First-principles data

crystal	space group	method	remark	β (conventional cell) [°]
C7H3F2As	P21/m, #11	r²SCAN+D3(BJ)	doubtful: two programs disagree under rVV10	90.94
Ag6Si2O7	P2/c	r²SCAN	doubtful: the cell may not be fully relaxed	115.3
NpSi	P21/m	GGA-PBEsol	-	90.39
Na2I3Br	C2/m	GGA-PBEsol	doubtful	108.2
FeTe3	P21/m, #11	rev-vdW-DF2	doubtful	106.9